a-WO3 with 4.1 OH/nm² (W native oxide model), reaction O-H* + hexyne → O-(hexyne·H)* (hexyne = 3-hexyne), A = 1.46 nm², P = 10 Pa by transition-state theory on HSE06-D3(BJ)//r2SCAN+rVV10 (remark: r2SCAN+rVV10 missed its lab check on sticking probabilities; one patch of a glass that a learned potential made) => k_B T² d ln k/dT for the reaction from the adsorbed state at 250 °C 0.84 eV, log10 of the forward rate constant from the adsorbed state (s⁻¹) at 250 °C 4.1, log10 k_r (reverse reaction, k_r in s⁻¹) at 250 °C -4.1, log10 of the forward turnover frequency in s⁻¹ at 250 °C, neglecting the reverse reaction -1.5
amorphous SiO2 film surface with an areal OH density of 4.1/nm², reaction O-H* + Hf(NMe2)4 → O-Hf(NMe2)3* + HNMe2 (Hf(NMe2)4 = tetrakis(dimethylamido)hafnium) at a full inhibitor layer of trimethoxy(propyl)silane (bound by Si(nPr)(OMe)3 + H* → SiC5H13O2* + CH4O; 2.8 per nm²), less one molecule per cell,, A = 1.45 nm², P = 10 Pa by transition-state theory on ωB97M-V//r2SCAN+rVV10 (remark: not checked against measurements; one patch of a glass that a learned potential made; the slab has a lower form; with estimated vibrations) => k_B T² d ln k/dT for the reaction from the adsorbed state at 250 °C 0.09 eV, log10 of the forward rate constant from the adsorbed state (s⁻¹) at 250 °C 10.1, log10 k_r (reverse reaction, k_r in s⁻¹) at 250 °C 0.2, Arrhenius activation energy of the gaseous product's desorption step, 250 °C 0.79 eV, log10 k_des (k_des in s⁻¹) for the gaseous product at 250 °C 8.2, log10 of the reactive sticking coefficient at 250 °C -0.8
amorphous Ta2O5 film surface with an areal OH density of 4.7/nm², reaction O-[C3H9Si]* + MoCl5 → O-MoCl4* + [C3H9Si]Cl at a full inhibitor layer of (dimethylamino)trimethylsilane (bound by SiMe3(NMe2) + H* → SiC3H9* + C2H7N; 3.9 per nm²), A = 1.27 nm², P = 10 Pa by transition-state theory on HSE06-D3(BJ)//r2SCAN+rVV10 (remark: not checked against measurements; a higher saddle may lie on the way; an unconfirmed saddle; one patch of a glass that a learned potential made; other bonds change too; the slab has a lower form; with estimated vibrations) => k_B T² d ln k/dT for the reaction from the adsorbed state at 400 °C 2.77 eV, log10 of the forward rate constant from the adsorbed state (s⁻¹) at 400 °C -7.9, log10 k_r (reverse reaction, k_r in s⁻¹) at 400 °C 5.9, log10 of the reactive sticking coefficient at 400 °C -20.6
amorphous Si3N4 surface with 4.3 NH2 nm⁻² and 4.3 NH nm⁻², reaction N-H* + Mo(NMe2)4 → N-Mo(NMe2)3* + HNMe2 (Mo(NMe2)4 = tetrakis(dimethylamido)molybdenum) at a full inhibitor layer of acetic acid (bound by AcOH + NH2* → C2H3O2* + NH3; 4.3 per nm²), less one molecule per cell,, A = 1.16 nm², P = 10 Pa by transition-state theory on r2SCAN+rVV10 (remark: not checked against measurements; its edge-sharing tetrahedra may be unusually reactive; one patch of a glass that a learned potential made; the slab has a lower form; with estimated vibrations) => k_B T² d ln k/dT for the reaction from the adsorbed state at 250 °C 1.58 eV, log10 of the first-order pre-exponential factor for reaction of the adsorbed species in s⁻¹ at 250 °C 9.8, log10 of the forward rate constant from the adsorbed state (s⁻¹) at 250 °C -5.5, log10 of the reactive sticking coefficient at 250 °C -17.4
amorphous Al2O3 film surface with an areal OH density of 7.2/nm², reaction Mo(CO)6 → Mo(CO)5* + CO at a full inhibitor layer of 1,2,4-triazole (bound by triazole + OH* → C2H2N3* + H2O; 2.7 per nm²), less one molecule per cell,, A = 1.11 nm², P = 10 Pa by transition-state theory on r2SCAN+rVV10 (remark: not checked against measurements; one patch of a glass that a learned potential made; the slab has a lower form; with estimated vibrations) => k_B T² d ln k/dT for the reaction from the adsorbed state at 250 °C 1.24 eV, log10 of the first-order pre-exponential factor for reaction of the adsorbed species in s⁻¹ at 250 °C 12.3, log10 of the forward rate constant from the adsorbed state (s⁻¹) at 250 °C 0.3, log10 k_r (reverse reaction, k_r in s⁻¹) at 250 °C 7.0, log10 of the reactive sticking coefficient at 250 °C -10.9
clean W(110), reaction C4H12NSi* + H2O → C4H13NOSi + H* at a full inhibitor layer of bis(dimethylamino)dimethylsilane (bound by SiMe2(NMe2)2 → SiC4H12N* + C2H6N*; 1.3 per nm²), A = 1.48 nm², P = 10 Pa by transition-state theory on rev-vdW-DF2//r2SCAN+rVV10 (remark: r2SCAN+rVV10 missed its lab check on layers' densities and losses) => k_B T² d ln k/dT for the reaction from the adsorbed state at 250 °C 0.08 eV, log10 of the forward rate constant from the adsorbed state (s⁻¹) at 250 °C 11.8, log10 k_r (reverse reaction, k_r in s⁻¹) at 250 °C 5.1, Arrhenius activation energy of the gaseous product's desorption step, 250 °C 1.20 eV, log10 k_des (k_des in s⁻¹) for the gaseous product at 250 °C 8.4, log10 of the reactive sticking coefficient at 250 °C -3.3
clean Pt(111), reaction MoCp2H2 → MoH2(C5H5)* + C5H5* (MoCp2H2 = bis(cyclopentadienyl)dihydridomolybdenum), A = 1.07 nm², P = 10 Pa by transition-state theory on optB88-vdW//r2SCAN+rVV10 (remark: r2SCAN+rVV10 missed its lab check on sticking probabilities; a higher saddle may lie on the way; its electronic state is in doubt; the adsorbed molecule has a nearly broken bond; the path was followed in a higher electronic state) => k_B T² d ln k/dT for the reaction from the adsorbed state at 250 °C 0.31 eV, log10 of the forward rate constant from the adsorbed state (s⁻¹) at 250 °C 10.7
bare Ru(0001), reaction Hf(NMe2)4 → C8H23HfN4* + H* (by C-H scission; Hf(NMe2)4 = tetrakis(dimethylamido)hafnium) at a full inhibitor layer of 1,3-dimethylimidazol-2-ylidene (bound by IMe → C5H7N2* + ½ H2; 3.8 per nm²), 1.57 nm² cell, gas at 10 Pa by transition-state theory on rev-vdW-DF2//r2SCAN+rVV10 (remark: not checked against measurements; a higher saddle may lie on the way; with estimated vibrations) => k_B T² d ln k/dT for the reaction from the adsorbed state at 250 °C 2.85 eV, log10 of the forward rate constant from the adsorbed state (s⁻¹) at 250 °C -18.8, log10 of the reactive sticking coefficient at 250 °C -33.3
Cu2O(100) surface bearing 5.6 bridging OH groups per nm², representing the native oxide of copper, reaction O-H* + Mo(MeCp)(CO)2(NO) → O-Mo(CO)2(NO)* + MeCpH (Mo(MeCp)(CO)2(NO) = dicarbonyl(methylcyclopentadienyl)(nitrosyl)molybdenum), A = 1.43 nm², P = 10 Pa by transition-state theory on r2SCAN+rVV10 (remark: this method missed its lab check on sticking probabilities) => k_B T² d ln k/dT for the reaction from the adsorbed state at 250 °C 1.00 eV, log10 of the first-order pre-exponential factor for reaction of the adsorbed species in s⁻¹ at 250 °C 12.3, log10 of the forward rate constant from the adsorbed state (s⁻¹) at 250 °C 2.7, log10 k_r (reverse reaction, k_r in s⁻¹) at 250 °C 10.1, log10 of the reactive sticking coefficient at 250 °C -7.7
bare Cu(111), reaction Ru(dmbd)(CO)3 → Ru(CO)3* + dmbd* (Ru(dmbd)(CO)3 = tricarbonyl(2,3-dimethylbutadiene)ruthenium) at a full inhibitor layer of 3-hexyne (bound by hexyne → C6H9* + ½ H2; 2.7 per nm²), less one molecule per cell,, 1.48 nm² cell, gas at 10 Pa by transition-state theory on r2SCAN+rVV10 (remark: not checked against measurements; an unconfirmed saddle; the inhibitors move aside, over an unknown barrier; with estimated vibrations) => k_B T² d ln k/dT for the reaction from the adsorbed state at 250 °C 1.19 eV, log10 of the first-order pre-exponential factor for reaction of the adsorbed species in s⁻¹ at 250 °C 11.1, log10 of the forward rate constant from the adsorbed state (s⁻¹) at 250 °C -0.4, log10 k_r (reverse reaction, k_r in s⁻¹) at 250 °C -1.1, log10 of the forward turnover frequency in s⁻¹ at 250 °C, neglecting the reverse reaction -7.3
amorphous HfO2 film surface with an areal OH density of 6.7/nm², reaction O-H* + HfCl4 → O-HfCl3* + HCl at a full inhibitor layer of (dimethylamino)trimethylsilane (bound by SiMe3(NMe2) + H* → SiC3H9* + C2H7N; 2.5 per nm²), less one molecule per cell,, A = 1.19 nm², P = 10 Pa by transition-state theory on HSE06-D3(BJ)//r2SCAN+rVV10 (remark: not checked against measurements; from a constrained structure, not a true saddle; one patch of a glass that a learned potential made; the products lie above the transition state; with estimated vibrations) => k_B T² d ln k/dT for the reaction from the adsorbed state at 250 °C 1.51 eV, log10 of the forward rate constant from the adsorbed state (s⁻¹) at 250 °C -1.4, log10 of the reactive sticking coefficient at 250 °C 0.0
hydroxylated m-ZrO2(-111) surface (4.5 bridging OH/nm²), reaction O-H* + HfCl4 → O-HfCl3* + HCl at a full inhibitor layer of acetylacetone (enol) (bound by Hacac + OH* → C5H7O2* + H2O; 3.0 per nm²), A = 1.33 nm², P = 10 Pa by transition-state theory on ωB97M-V//r2SCAN+rVV10 (remark: not checked against measurements; from a constrained structure, not a true saddle; with estimated vibrations) => k_B T² d ln k/dT for the reaction from the adsorbed state at 250 °C 0.19 eV, log10 of the forward rate constant from the adsorbed state (s⁻¹) at 250 °C 10.5, log10 of the reactive sticking coefficient at 250 °C -3.1
TiN(100) (clean surface), reaction RuCp2 → C10H9Ru* + H* (by C-H scission, on the surface's metal atoms; RuCp2 = bis(cyclopentadienyl)ruthenium) at a full inhibitor layer of pyridine (bound by pyridine → C5H4N* + ½ H2; 4.5 per nm²), less one molecule per cell,, A = 1.78 nm², P = 10 Pa by transition-state theory on rev-vdW-DF2//r2SCAN+rVV10 (remark: not checked against measurements; a higher saddle may lie on the way; from a constrained structure, not a true saddle; other bonds change too; the inhibitors move aside, over an unknown barrier; with estimated vibrations) => k_B T² d ln k/dT for the reaction from the adsorbed state at 250 °C 3.33 eV, log10 of the forward rate constant from the adsorbed state (s⁻¹) at 250 °C -19.3, log10 k_r (reverse reaction, k_r in s⁻¹) at 250 °C -1.3, log10 of the reactive sticking coefficient at 250 °C -31.9
(0001) surface of wurtzite CoO bearing 5.7 bridging OH groups per square nanometre, representing cobalt native oxide, reaction C5H7O2* + H2O → Hacac + OH* at a full inhibitor layer of acetylacetone (enol) (bound by Hacac + OH* → C5H7O2* + H2O; 2.8 per nm²), A = 1.40 nm², P = 10 Pa by transition-state theory on optB88-vdW//r2SCAN+rVV10 (remark: r2SCAN+rVV10 missed its lab check on layers' densities and losses; a higher saddle may lie on the way; a lower path may exist; includes a rearrangement of the surface; the saddle may be that of another motion; this method nearly closes the oxide's gap) => k_B T² d ln k/dT for the reaction from the adsorbed state at 250 °C 1.62 eV, log10 of the forward rate constant from the adsorbed state (s⁻¹) at 250 °C -1.8
amorphous TiO2 with 4.1 OH per nm², reaction [C2H5O]* + MoCl5 → Cl* + [C2H5O]MoCl4 at a full inhibitor layer of ethanol (bound by EtOH + OH* → C2H5O* + H2O; 4.1 per nm²), less one molecule per cell,, 1.46 nm² cell, gas at 10 Pa by transition-state theory on r2SCAN+rVV10 (remark: not checked against measurements; from a constrained structure, not a true saddle; one patch of a glass that a learned potential made; the products lie above the transition state; with estimated vibrations) => k_B T² d ln k/dT for the reaction from the adsorbed state at 400 °C 0.53 eV, log10 of the first-order pre-exponential factor for reaction of the adsorbed species in s⁻¹ at 400 °C 13.2, log10 of the forward rate constant from the adsorbed state (s⁻¹) at 400 °C 9.2, log10 of the reactive sticking coefficient at 400 °C 0.0
bare C54-phase TiSi2(001), reaction Ru(cymene)(chd) → C16H21Ru* + H* (by C-H scission; Ru(cymene)(chd) = (1,3-cyclohexadiene)(p-cymene)ruthenium), A = 1.57 nm², P = 10 Pa by transition-state theory on optB88-vdW//r2SCAN+rVV10 (remark: r2SCAN+rVV10 missed its lab check on sticking probabilities; a higher saddle may lie on the way; the adsorbed molecule has a nearly broken bond; the slab has a lower form) => k_B T² d ln k/dT for the reaction from the adsorbed state at 250 °C 0.26 eV, log10 of the forward rate constant from the adsorbed state (s⁻¹) at 250 °C 10.7